trigonal CMoNRu (P3m1) was studied in r²SCAN, where its mean atomic volume equals 10 Å3/atom.